DFT results

| Formula | Case | Theory | Remark | Average length of the bonds undergoing the stretching vibration [angstrom] |
|---|---|---|---|---|
| hydroxylated α-cristobalite SiO2(101) (single silanols, 4.9 OH/nm²) | band of the O-H stretch of hydrogen-bonded OH bonded to Si (one mode per cell) at the reacting site after the step O-HfCl3* + H2S → O-HfCl2(SH)* + HCl (earlier: HfCl4 binds at O-H and loses Cl as HCl), 1.6 nm² supercell | DFT-PBEsol | the product may have lower forms | 0.999 |